Calculated properties

## Bi in Cu at 465 °C and +1.5 GPa
LDA results
remark: positive pressure is hydrostatic tension
solute-vacancy binding energy E_b: 0.773 eV
attempt frequency (ν*): 2.52 THz
log10 of the solute diffusion coefficient in cm²/s: -11.30

## monoclinic rubidium tantalate [C2/m]
r2SCAN meta-GGA results
net magnetic moment μ: 0.00 μ_B/atom

## BaIn₂GeTe₆ [I422], (1 1 0) face
r2SCAN+rVV10 results
surface energy γ: 0.32 J/m^2

## IrGa₃ [Cmcm], (1 1 1) face
learned potential, on a structure that it relaxed and DFT didn't results
hydrogen adatom adsorption energy E_ad predicted by an ML potential on its own relaxed structure: -0.34 eV
oxygen adatom adsorption energy E_ad predicted by an ML potential on its own relaxed structure: -0.07 eV
E_ads(H) − E_ads(O) (MLIP relaxation and energies): -0.26 eV

## NpSiTe [P2₁/m]
r2SCAN meta-GGA results
remark: the magnetic order is undecided
net magnetic moment μ: 0.00 μ_B/atom

## YRh2Sb [Fm-3m]
r2SCAN meta-GGA results
D_calc: 9.55 g/cm3
cohesive energy (E_coh): 5.13 eV atom⁻¹
Fermi-level density of states: 0.93 per eV per atom

## Si: the Si(001) surface with 2 P, 1 Si and 1 H added, structure 83387a
r2SCAN meta-GGA results
energy relative to the starting structure: -3.92 eV

## Cd PKA in GaAs (ε = −2.5%)
PBEsol with the dimer method results
barrier to recombination: 0.392 eV

## Zr₂SnH₃ [P3̄m1]
r2SCAN, with faces that a learned potential relaxed and DFT didn't results
E_f (5 nm NP, from slabs relaxed by MLIP, not DFT): -0.369 eV atom⁻¹

## PrNi₂Sb₂ [P4/nmm]
r2SCAN meta-GGA results
remark: 4f moments left out
net magnetic moment μ: 0.00 μ_B/atom

## Bi2CdO4 [C2/m]
r2SCAN+D4 results
D_calc: 8.34 g/cm3
energy above the convex hull of competing phases: 76 meV/atom

## Ni₂Ga₃ [P3̄m1]
r2SCAN meta-GGA results
bulk modulus: 144 GPa

## TaRu3C [Pm-3m]
r2SCAN meta-GGA results
computed E_gap: 0.00 eV

## barium metatantalate [P4/mmm]
HSE06 hybrid DFT results
computed direct gap E_g^dir: 4.02 eV
experiment: BaTa2O6 (tetragonal, P4/mbm): band gap 3.8 eV

## Eu₂Pd₄As₃ [I4̄m2]
r2SCAN meta-GGA results
remark: the magnetic order is undecided
net magnetic moment μ: 1.50 μ_B/atom

## MgPtBi [F4̄3m]
r2SCAN meta-GGA results
computed E_gap: 0.00 eV